First-principles data

With DFT (PBEsol), we obtain for Mg1 Ni6 Ti5 (C2/m) a density of electronic states g(E) within roughly 0.4 eV on either side of the Fermi level of 1.051 states/eV per atom.
Calculations on Al1 Mg1 Pt6 (P4/mmm) with rev-vdW-DF2 yield a density of electronic states g(E) within roughly 0.4 eV on either side of the Fermi level of 0.671 states/eV per atom.
With DFT (PBEsol), we obtain for Ag2 Au1 In1 (P-3m1) a bulk modulus B_0 of 103 GPa.
With r2SCAN+D4, we obtain for a neutral S vacancy in Hg4SSe2Te (I-42m) (32-atom cell) a calculated widest gap in the density of states around E_F of 0.291 eV and a calculated energy gap between occupied and unoccupied states of 0.291 eV.
With MACE-MPA-0 (machine-learned potential), we obtain for a neutral O interstitial in Ca4Pd2N (I4/mmm) (35-atom cell, from the pure elements) a defect formation energy of -3.12 eV.
With DFT (r2SCAN), we obtain for Cd4Pt4Si3Ge (Pm) a mean separation ⟨d⟩ between silicon and its 4 closest neighbors of 2.500 angstrom and a mean separation ⟨d⟩ between germanium and its 4 closest neighbors of 2.602 angstrom.
Calculations on a neutral vacant Hf site (Va_Hf) (4-fold site) in Hf1 S3 Sn1 Te1 (Cm) (24-atom supercell) with TASK yield a density of electronic states g(E) within roughly 0.4 eV on either side of the Fermi level of 0.029 states/eV per atom.
With DFT (r2SCAN), we obtain for In1 La1 O3 (P63/mmc) a calculated minimum direct energy gap of 2.949 eV.
With DFT-LDA, we obtain for substitutional Bi on the Si site (Bi_Si) in A15 Nb3Si (Pm-3n) (Bi doping level: 6.25%) a density of electronic states g(E) within roughly 0.4 eV on either side of the Fermi level of 1.053 states/eV per atom.
Calculations on substitutional Ni on the Co site (Ni_Co) in Co1 Ir2 Mo1 (Cmcm) (1-in-8 replacement) with DFT (PBEsol) yield a density of electronic states g(E) within roughly 0.4 eV on either side of the Fermi level of 0.846 states/eV per atom.
Calculations on Hf substituting for Y in beta-Y2Si2O7 (C2/m) (1 in 6) with BEEF-vdW yield a total magnetic moment per cell of 0.999 μB and a max. atomic spin moment m_s of 0.539 μB.
Calculations on a neutral vacant In site (Va_In) (site 2 of 2) in Ga2 In3 N8 Sc3 (P2/m) (32-atom simulation cell, with respect to the elemental phases) with DFT (r2SCAN) yield a defect formation energy of 4.02 eV.